[r2SCAN, of the electrons alone, at long wavelengths] orthorhombic RbNaTa2O6 in Pmm2, no. 25: refractive index = 2.180, birefringence = 0.042
[r2SCAN, of the electrons alone, at long wavelengths] orthorhombic RbSrHfF7 in Cmcm, no. 63: refractive index = 1.431, birefringence = 0.016
[r2SCAN, of the electrons alone, at long wavelengths] rhombohedral ReAsO6 in R-3, no. 148: refractive index = 2.672, birefringence = 0.055
[r2SCAN, of the electrons alone, at long wavelengths] elpasolite Cs2KAlF6 in Fm-3m, no. 225: refractive index = 1.480, birefringence = 0.000
[r2SCAN, of the electrons alone, at long wavelengths] tetragonal LiMgN in P4/nmm, no. 129: refractive index = 2.246, birefringence = 0.293
[r2SCAN, of the electrons alone, at long wavelengths] tetragonal Rb2LiAlF6 in I4/mmm, no. 139: refractive index = 1.451, birefringence = 0.001
[r2SCAN, of the electrons alone, at long wavelengths] tetragonal NaBaCoH6 in P4/nmm, no. 129: refractive index = 1.881, birefringence = 0.054
[r2SCAN, of the electrons alone, at long wavelengths] orthorhombic CaSiO3 in Cmcm, no. 63: refractive index = 1.648, birefringence = 0.040 [expt.: CaSiO3 (amorphous): refractive index = 1.628 (at 589 nm, glass); CaSiO3 (wollastonite, P-1): size of the birefringence = 0.014 (single crystal, at 589 nm)]
[r2SCAN, of the electrons alone, at long wavelengths] perovskite LaTmO3: refractive index = 2.064, birefringence = 0.055
[r2SCAN, of the electrons alone, at long wavelengths] orthorhombic RbTiF5 in Pmmn, no. 59: refractive index = 1.527, birefringence = 0.037
[r2SCAN, of the electrons alone, at long wavelengths] KHgSnF6 in P1: refractive index = 1.512, birefringence = 0.118
[r2SCAN, of the electrons alone, at long wavelengths] β-UO2(SO4) in P21/c, no. 14: refractive index = 1.801, birefringence = 0.112
[r2SCAN, of the electrons alone, at long wavelengths] tetragonal LiBO2: refractive index = 1.677, birefringence = 0.019
[r2SCAN, of the electrons alone, at long wavelengths] rhombohedral CsNa(BF4)2 in R-3, no. 148: refractive index = 1.339, birefringence = 0.010
[r2SCAN, of the electrons alone, at long wavelengths] cubic Ra2LuPaO6 in Fm-3m, no. 225: refractive index = 2.040, birefringence = 0.000
[r2SCAN, of the electrons alone, at long wavelengths] Tl4SrV2O8 in I41/a: refractive index = 2.155, birefringence = 0.013